formula & space group & system & experimental value & method & result \\
\hline
ordered In$_{0.5}$GaAl$_{0.5}$O$_{3}$ & No. 146 & Hg$_{Al}$, 1-in-4 replacement & - & PBE & a 5.204 Å; c-axis length 13.95 Å; average distance from the dopant site to its 6 nearest neighbors 2.291 Å; relative change in volume per atom 4.565 % \\
ordered In$_{0.5}$Ga$_{0.5}$P$_{0.5}$Sb$_{0.5}$ & No. 25 & Te$_{Sb}$, 25% Te substitution & - & PBE & a 4.303 Å; b 4.326 Å; c-axis length 6.152 Å; average distance from the dopant site to its 4 nearest neighbors 2.848 Å; relative change in volume per atom 1.876 % \\
B$_{2}$NAs & No. 12 & - & - & PBE & a 13.23 Å; b 2.634 Å; c-axis length 5.379 Å; crystallographic density D$_{x}$ 4.043 g/cm3; avg. NN distance r$_{NN}$ 1.636 Å; β (conventional cell) 104.4 degrees \\
TaScC$_{2}$ & No. 166 & B$_{C}$, 1-in-14 replacement & - & PBEsol & a 3.179 Å; c-axis length 15.79 Å; average distance from the dopant site to its 6 nearest neighbors 2.302 Å; relative change in volume per atom 0.785 % \\
corundum-type In$_{2}$O$_{3}$ & - & - & a = 5.487, c = 14.51 Å (α, corundum), density = 7.31 g/cm³ (rhombohedral) & r2SCAN & a 5.518 Å; c-axis length 14.59 Å; crystallographic density D$_{x}$ 7.189 g/cm3; avg. NN distance r$_{NN}$ 2.134 Å; minimum interatomic distance 2.134 Å \\
SnSi$_{2}$Ge$_{3}$ & No. 44 & - & - & PBEsol & a 4.051 Å; b 12.14 Å; c-axis length 5.734 Å; crystallographic density D$_{x}$ 4.625 g/cm3; avg. NN distance r$_{NN}$ 2.435 Å; smallest separation between two non-hydrogen atoms 2.401 Å \\
Zn4S3Se & Cm & - & - & PBEsol & a 14.23 Å; b 3.833 Å; c-axis length 6.637 Å; crystallographic density D$_{x}$ 4.529 g/cm3; avg. NN distance r$_{NN}$ 2.335 Å; β (conventional cell) 117.8 degrees \\
Ge2SbAuTe5 & P3m1 & Al substituting for Ge (site 1 of 2), 1 in 8 & - & rVV10 & a 4.290 Å; c-axis length 16.49 Å; average distance from the dopant site to its 6 nearest neighbors 2.904 Å; relative change in volume per atom 0.075 % \\
ordered Sn$_{0.25}$Ge$_{0.75}$ & No. 156 & - & - & r2SCAN & a 4.162 Å; c-axis length 6.884 Å \\
ordered Ge$_{0.625}$Si$_{0.375}$ & No. 25 & Ga$_{Ge}$ (next to 4 Ge), 1-in-20 replacement & - & r2SCAN & a 3.939 Å; b 7.880 Å; c-axis length 5.579 Å; average distance from the dopant site to its 4 nearest neighbors 2.427 Å; relative change in volume per atom -0.022 % \\
ZnO & F-43m & In substituting for Zn, 1 in 16 & - & PBEsol & a 4.597 Å; average distance from the dopant site to its 4 nearest neighbors 2.090 Å; relative change in volume per atom 2.572 % \\
ReTiGe & No. 157 & - & - & PBE & a 6.949 Å; c-axis length 3.282 Å \\